## cubic NiAs2
DFT (r2SCAN) results
plasma frequency: 2.39 eV
rms Fermi velocity: 3.97 ×10⁵ m/s
resistivity times mean free path: 35.6 ×10⁻¹⁶ Ω m²

## BaBiSb (No. 11)
r2SCAN+rVV10 results
plasma frequency: 1.15 eV
rms Fermi velocity: 3.97 ×10⁵ m/s
resistivity times mean free path: 156 ×10⁻¹⁶ Ω m²
lowest plasma frequency: 0.84 eV
highest plasma frequency: 1.42 eV
resistivity times mean free path along best axis: 117 ×10⁻¹⁶ Ω m²

## Hf3Ni2Zn (P4/mmm)
DFT (r2SCAN) results
plasma frequency: 4.07 eV
rms Fermi velocity: 3.50 ×10⁵ m/s
resistivity times mean free path: 11.0 ×10⁻¹⁶ Ω m²
lowest plasma frequency: 3.84 eV
highest plasma frequency: 4.18 eV
resistivity times mean free path along best axis: 10.8 ×10⁻¹⁶ Ω m²

## Ni9Cu2Zn (P4/mmm)
DFT (r2SCAN) results
plasma frequency: 5.55 eV
rms Fermi velocity: 4.02 ×10⁵ m/s
resistivity times mean free path: 7.80 ×10⁻¹⁶ Ω m²
lowest plasma frequency: 5.54 eV
highest plasma frequency: 5.56 eV
resistivity times mean free path along best axis: 7.73 ×10⁻¹⁶ Ω m²

## Ti2FeAs (No. 11)
DFT (r2SCAN) results
plasma frequency: 2.12 eV
rms Fermi velocity: 2.08 ×10⁵ m/s
resistivity times mean free path: 24.0 ×10⁻¹⁶ Ω m²
lowest plasma frequency: 2.03 eV
highest plasma frequency: 2.28 eV
resistivity times mean free path along best axis: 19.9 ×10⁻¹⁶ Ω m²

## WFe2Pt (No. 123)
DFT (r2SCAN) results
plasma frequency: 4.02 eV
rms Fermi velocity: 3.61 ×10⁵ m/s
resistivity times mean free path: 11.7 ×10⁻¹⁶ Ω m²
lowest plasma frequency: 4.00 eV
highest plasma frequency: 4.04 eV
resistivity times mean free path along best axis: 11.6 ×10⁻¹⁶ Ω m²

## YCu2Sn2 (No. 129)
DFT (r2SCAN) results
plasma frequency: 4.72 eV
rms Fermi velocity: 7.13 ×10⁵ m/s
resistivity times mean free path: 16.5 ×10⁻¹⁶ Ω m²
lowest plasma frequency: 4.08 eV
highest plasma frequency: 5.01 eV
resistivity times mean free path along best axis: 15.0 ×10⁻¹⁶ Ω m²

## LuNi2Be3 (No. 191)
DFT (r2SCAN) results
plasma frequency: 5.80 eV
rms Fermi velocity: 5.80 ×10⁵ m/s
resistivity times mean free path: 9.33 ×10⁻¹⁶ Ω m²
lowest plasma frequency: 5.14 eV
highest plasma frequency: 6.95 eV
resistivity times mean free path along best axis: 6.82 ×10⁻¹⁶ Ω m²

## BaCo10As6 (No. 62)
DFT (r2SCAN) results
plasma frequency: 1.18 eV
rms Fermi velocity: 1.32 ×10⁵ m/s
resistivity times mean free path: 51.7 ×10⁻¹⁶ Ω m²
lowest plasma frequency: 0.75 eV
highest plasma frequency: 1.51 eV
resistivity times mean free path along best axis: 34.1 ×10⁻¹⁶ Ω m²

## Y8GeAs3Te4 (R-3m)
r2SCAN+rVV10 results
plasma frequency: 3.80 eV
rms Fermi velocity: 6.68 ×10⁵ m/s
resistivity times mean free path: 23.6 ×10⁻¹⁶ Ω m²
lowest plasma frequency: 3.11 eV
highest plasma frequency: 4.10 eV
resistivity times mean free path along best axis: 20.5 ×10⁻¹⁶ Ω m²

## SrAg5Ga7 (No. 44)
DFT (r2SCAN) results
plasma frequency: 4.62 eV
rms Fermi velocity: 7.79 ×10⁵ m/s
resistivity times mean free path: 18.7 ×10⁻¹⁶ Ω m²
lowest plasma frequency: 4.31 eV
highest plasma frequency: 4.90 eV
resistivity times mean free path along best axis: 17.3 ×10⁻¹⁶ Ω m²

## YMnS3 (No. 62)
DFT (r2SCAN) results
plasma frequency: 0.52 eV
rms Fermi velocity: 1.30 ×10⁵ m/s
resistivity times mean free path: 269 ×10⁻¹⁶ Ω m²
lowest plasma frequency: 0.45 eV
highest plasma frequency: 0.63 eV
resistivity times mean free path along best axis: 180 ×10⁻¹⁶ Ω m²

## NiPt3Ag2 (No. 164)
DFT (r2SCAN) results
plasma frequency: 6.77 eV
rms Fermi velocity: 7.04 ×10⁵ m/s
resistivity times mean free path: 8.15 ×10⁻¹⁶ Ω m²
lowest plasma frequency: 5.29 eV
highest plasma frequency: 7.40 eV
resistivity times mean free path along best axis: 6.79 ×10⁻¹⁶ Ω m²

## Nb3VSn2C2 (No. 156)
DFT (r2SCAN) results
plasma frequency: 5.03 eV
rms Fermi velocity: 5.31 ×10⁵ m/s
resistivity times mean free path: 11.4 ×10⁻¹⁶ Ω m²
lowest plasma frequency: 3.46 eV
highest plasma frequency: 5.66 eV
resistivity times mean free path along best axis: 9.24 ×10⁻¹⁶ Ω m²

## Sc2Se (Pnma)
DFT (r2SCAN) results
plasma frequency: 1.94 eV
rms Fermi velocity: 1.88 ×10⁵ m/s
resistivity times mean free path: 26.8 ×10⁻¹⁶ Ω m²
lowest plasma frequency: 1.80 eV
highest plasma frequency: 2.15 eV
resistivity times mean free path along best axis: 22.7 ×10⁻¹⁶ Ω m²

## W2RuB2 (No. 58)
DFT (r2SCAN) results
plasma frequency: 3.46 eV
rms Fermi velocity: 2.93 ×10⁵ m/s
resistivity times mean free path: 13.6 ×10⁻¹⁶ Ω m²
lowest plasma frequency: 2.88 eV
highest plasma frequency: 3.83 eV
resistivity times mean free path along best axis: 10.4 ×10⁻¹⁶ Ω m²

## ZrIrCu (No. 63)
DFT (r2SCAN) results
plasma frequency: 4.10 eV
rms Fermi velocity: 4.25 ×10⁵ m/s
resistivity times mean free path: 13.7 ×10⁻¹⁶ Ω m²
lowest plasma frequency: 3.82 eV
highest plasma frequency: 4.24 eV
resistivity times mean free path along best axis: 12.2 ×10⁻¹⁶ Ω m²

## PdGeSb (P21/c)
DFT (r2SCAN) results
plasma frequency: 2.09 eV
rms Fermi velocity: 5.20 ×10⁵ m/s
resistivity times mean free path: 64.7 ×10⁻¹⁶ Ω m²
lowest plasma frequency: 1.92 eV
highest plasma frequency: 2.18 eV
resistivity times mean free path along best axis: 57.5 ×10⁻¹⁶ Ω m²

## CaAu10Bi (No. 47)
DFT (r2SCAN) results
plasma frequency: 4.44 eV
rms Fermi velocity: 6.70 ×10⁵ m/s
resistivity times mean free path: 17.9 ×10⁻¹⁶ Ω m²
lowest plasma frequency: 3.71 eV
highest plasma frequency: 5.35 eV
resistivity times mean free path along best axis: 13.3 ×10⁻¹⁶ Ω m²

## Cu5AuZn2 (No. 55)
DFT (r2SCAN) results
plasma frequency: 7.05 eV
rms Fermi velocity: 9.62 ×10⁵ m/s
resistivity times mean free path: 10.0 ×10⁻¹⁶ Ω m²
lowest plasma frequency: 6.87 eV
highest plasma frequency: 7.20 eV
resistivity times mean free path along best axis: 9.63 ×10⁻¹⁶ Ω m²

## Sr3Ca2Ag4 (No. 12)
DFT (r2SCAN) results
plasma frequency: 3.35 eV
rms Fermi velocity: 4.58 ×10⁵ m/s
resistivity times mean free path: 21.6 ×10⁻¹⁶ Ω m²
lowest plasma frequency: 2.69 eV
highest plasma frequency: 3.86 eV
resistivity times mean free path along best axis: 17.5 ×10⁻¹⁶ Ω m²

## Zr2Rh6B (No. 225)
DFT (r2SCAN) results
plasma frequency: 4.76 eV
rms Fermi velocity: 4.27 ×10⁵ m/s
resistivity times mean free path: 10.2 ×10⁻¹⁶ Ω m²

## MnNi6Pt12 (No. 148)
DFT (r2SCAN) results
plasma frequency: 3.34 eV
rms Fermi velocity: 2.52 ×10⁵ m/s
resistivity times mean free path: 14.7 ×10⁻¹⁶ Ω m²
lowest plasma frequency: 3.17 eV
highest plasma frequency: 3.65 eV
resistivity times mean free path along best axis: 13.2 ×10⁻¹⁶ Ω m²

## NbPd9Zn2 (P4/mmm)
DFT (r2SCAN) results
plasma frequency: 3.72 eV
rms Fermi velocity: 3.44 ×10⁵ m/s
resistivity times mean free path: 14.3 ×10⁻¹⁶ Ω m²
lowest plasma frequency: 2.54 eV
highest plasma frequency: 4.19 eV
resistivity times mean free path along best axis: 12.2 ×10⁻¹⁶ Ω m²

## Na2CePaS4 (P2/m)
DFT (r2SCAN) results
plasma frequency: 0.94 eV
rms Fermi velocity: 1.75 ×10⁵ m/s
resistivity times mean free path: 103 ×10⁻¹⁶ Ω m²
lowest plasma frequency: 0.74 eV
highest plasma frequency: 1.08 eV
resistivity times mean free path along best axis: 82.5 ×10⁻¹⁶ Ω m²

## MgHf2Zn3 (No. 123)
DFT (r2SCAN) results
plasma frequency: 4.59 eV
rms Fermi velocity: 4.62 ×10⁵ m/s
resistivity times mean free path: 11.9 ×10⁻¹⁶ Ω m²
lowest plasma frequency: 3.86 eV
highest plasma frequency: 4.91 eV
resistivity times mean free path along best axis: 10.4 ×10⁻¹⁶ Ω m²

## La3PdAu2 (No. 65)
DFT (r2SCAN) results
plasma frequency: 4.25 eV
rms Fermi velocity: 4.71 ×10⁵ m/s
resistivity times mean free path: 14.1 ×10⁻¹⁶ Ω m²
lowest plasma frequency: 3.93 eV
highest plasma frequency: 4.52 eV
resistivity times mean free path along best axis: 12.3 ×10⁻¹⁶ Ω m²

## V5FeSi2 (No. 115)
DFT (r2SCAN) results
plasma frequency: 2.49 eV
rms Fermi velocity: 2.39 ×10⁵ m/s
resistivity times mean free path: 20.5 ×10⁻¹⁶ Ω m²
lowest plasma frequency: 2.01 eV
highest plasma frequency: 2.70 eV
resistivity times mean free path along best axis: 17.9 ×10⁻¹⁶ Ω m²

## PtSi2 (Cmce)
DFT (r2SCAN) results
plasma frequency: 4.35 eV
rms Fermi velocity: 7.15 ×10⁵ m/s
resistivity times mean free path: 19.8 ×10⁻¹⁶ Ω m²
lowest plasma frequency: 3.45 eV
highest plasma frequency: 4.84 eV
resistivity times mean free path along best axis: 17.0 ×10⁻¹⁶ Ω m²

## Zr3Hg (Pm-3n)
DFT (r2SCAN) results
plasma frequency: 3.46 eV
rms Fermi velocity: 3.74 ×10⁵ m/s
resistivity times mean free path: 16.5 ×10⁻¹⁶ Ω m²

## Ag3NpSe4 (No. 12)
DFT (r2SCAN) results
plasma frequency: 2.98 eV
rms Fermi velocity: 4.91 ×10⁵ m/s
resistivity times mean free path: 28.6 ×10⁻¹⁶ Ω m²
lowest plasma frequency: 1.91 eV
highest plasma frequency: 4.30 eV
resistivity times mean free path along best axis: 15.0 ×10⁻¹⁶ Ω m²

## Sr2NiPd2 (No. 71)
DFT (r2SCAN) results
plasma frequency: 2.96 eV
rms Fermi velocity: 4.14 ×10⁵ m/s
resistivity times mean free path: 25.6 ×10⁻¹⁶ Ω m²
lowest plasma frequency: 2.37 eV
highest plasma frequency: 3.29 eV
resistivity times mean free path along best axis: 19.9 ×10⁻¹⁶ Ω m²